Calculations on ordered In₀.₇₅Al₀.₂₅P₀.₇₅Sb₀.₂₅ in R3m with SG4 yield a computed band gap of 0.35 eV. With r2SCAN, we obtain for Pb₂Zn₃S₃Te₂ in R3m a density of 5.635 g/cm³, a mean distance to the nearest neighbour of 2.552 Å, a lattice constant a of 4.063 Å, a lattice constant c of 59.49 Å and a mean distance from the Pb site to its 4 nearest neighbours of 3.006 Å. With PBEsol+D3(BJ), we obtain for In₃Ga₃S₃TeSe₂ in P31m a bulk modulus of 35 GPa. Calculations on BeCuAgGeS₄ in I-4 with PBEsol (remark: without LO-TO splitting) yield a highest zone-center phonon of 543 cm⁻¹. With PBEsol, we obtain for Mo₃CP₂ in R32 a volume of 12.9 Å³ per atom. With PET-OMat-S (machine-learned potential), we obtain for ordered Sn₀.₂₅Ge₀.₆₂₅Si₀.₁₂₅ in P3m1 (uniaxially strained by -3% along [0001]) (remark: without LO-TO splitting) a highest zone-center phonon of 377 cm⁻¹. With HSE06, we obtain for CsNa2BN2 in I4/mmm a formation energy of -0.51 eV per atom. With PET-OMAD-S (machine-learned potential), we obtain for γ′-Pt₃Al a volume of 14.5 Å³ per atom.